SrAs2Se2S2 [P1] by r2SCAN meta-GGA → average Se nearest-neighbor distance 2.402 Å
AlHSiSr, (11-20) slab, about 8 Å thick, with F for the outermost H by rev-vdW-DF2 → valence band maximum below the vacuum level 4.31 eV
hexagonal Ir3LaNi2 [#191], Co at the Ni position, 1 in 12 by r²SCAN+rVV10 → substitution energy E_sub 0.54 eV
trigonal BaBeHP [#156] by r²SCAN+D4 → conduction-band effective mass 0.92 m_0
(010) monoclinic Au2Sn2Sr surface [#11], 4.6 Å film by r²SCAN+SOC → average DOS within approximately ±0.2 eV of the Fermi level 0.450 states/eV per atom
tetragonal Co4Ni4Pt5 [#87] by DFT (PBEsol) → length of lattice vector a 9.385 Å, length of lattice vector c 3.655 Å, calculated density 14.92 g/cm3, average distance from each atom to its closest neighbor 2.499 Å, average bond length from Pt to its 12 closest atoms 2.633 Å
hexagonal C2GePTi4 [#187], neutral vacancy on the Ti sublattice (site 2 of 2), 32-atom cell, from the pure elements by HSE06 hybrid DFT (remark: doubtful: it includes the strain energy of another functional's geometry) → formation energy 5.35 eV
monoclinic BrI2NbO [#5], neutral vacancy on the O sublattice, 30-atom cell by rVV10 (remark: doubtful: the cell isn't fully relaxed) → total magnetic moment per cell 2 Bohr magnetons, maximum local spin moment 0.299 Bohr magnetons
tetragonal AlTaW6 [#123], neutral vacancy on the Al sublattice, 32-atom cell by DFT (PBEsol) → average DOS within approximately ±0.4 eV of the Fermi level 0.724 states/eV per atom
(101) tetragonal Co3Si surface [#140], 8.0 Å film by DFT (PBEsol) → net magnetic moment μ 0.82 Bohr magnetons per atom
Ti2AlO5 [Cmcm] by SevenNet-0 (machine-learned potential) → Voigt–Reuss–Hill shear modulus 59.44 GPa, polycrystalline Young's modulus (Hill) 160.4 GPa, Poisson's ratio (Voigt–Reuss–Hill average) 0.349, longitudinal wave velocity of the polycrystalline aggregate 8.247 km/s, S-wave velocity of the polycrystalline material 3.968 km/s, Debye temperature (elastic) 594.6 K
(110) orthorhombic NRhZr3 surface [#63], 12.5 Å film by r²SCAN+SOC (remark: doubtful: it includes the strain energy of another functional's geometry) → E_surf 2.05 J/m²
GaMgPd, (10-10) slab, about 8 Å thick (on the ordered crystal's own axes) by HISS → calculated band gap 0.00 eV
2H-AlCuO2, Bi at the Al position, 1 in 8 by M06-2X → calculated widest gap in the density of states around EF 5.697 eV, calculated HOMO-LUMO energy gap ΔEHL 5.697 eV
Au3CuIn [P21/c], (001) surface, 16.6 Å film by HSE06 hybrid DFT (remark: doubtful) → average DOS within approximately ±0.2 eV of the Fermi level 0.226 states/eV per atom
monoclinic MoS4W [#7] by HSE06+D3 → volume 17.9 Å³/atom
orthorhombic CoRh3Ru3Ti [#25] by DFT (PBEsol) → net magnetic moment μ 0.14 Bohr magnetons per atom
monoclinic Cr5Sc [#12] by r²SCAN+rVV10 → volume 12.6 Å³/atom
tetragonal B2PbSe4 [#97] by r2SCAN meta-GGA → volume 22.3 Å³/atom
monoclinic Co3Ge4HfPd3 [#6] by r2SCAN meta-GGA → heat of formation -0.29 eV per atom
L10 RhV, Ni at the Rh position, 1 in 16 by DFT (PBEsol) → average DOS within approximately ±0.4 eV of the Fermi level 1.062 states/eV per atom
monoclinic PtSSe3Zr [#8], nanosheet, 1 layer by sX-LDA → calculated min. direct gap 1.154 eV
LiLa2ReO6 [P21/c], (010) surface, 11.3 Å film by DFT (PBEsol) → electron affinity (EA) 3.75 eV
trigonal Pt2SSe3 [#164] by DFT-LDA (remark: doubtful: it includes the strain energy of another functional's geometry) → heat of formation -0.41 eV per atom